Calculated properties

Q: What does r2SCAN+rVV10 give for the band of the antisymmetric Mo-F stretch of F bonded to Mo (mixed with the skeletal bend at Al bonded to six O; one mode per cell) at the reacting site after the step O-H* + O-MoF5* → (O)2MoF4* + HF (earlier: MoF6 binds at O-H and loses F as HF) on hydroxylated α-Al2O3(0001), with 15.3 bridging OH per nm² (1.4 nm² cell) (remark: the product may have lower forms)?
A: The average bond length for the stretching mode is 1.922 Å and the longitudinal Cartesian force constant between the bonded atoms is 14.5 eV/Å².

Task: estimate the RPBE//rev-vdW-DF2 result for the reaction CHC* + O* → C2* + OH* on Ru(0001) (remark: not checked against measurements).
Answer: reaction energy with each species adsorbed separately 1.22 eV

Task: estimate the CCSD(T)//ωB97X-D3(BJ) result for the gas-phase dissociation SH(OEt) → S(OEt) + H (remark: not checked against measurements).
Answer: energy required to break the bond at T = 0 K 3.26 eV

Task: estimate the r2SCAN+rVV10 result for single Sc atom on freestanding 1H-WSe$_2$ monolayer with one Se vacancy in the top Se layer (remark: not checked against measurements).
Answer: ΔE‡ for downward passage through the sheet, relative to the landing site on the upper face 4.34 eV and penetration barrier from below, relative to the landing site 1.52 eV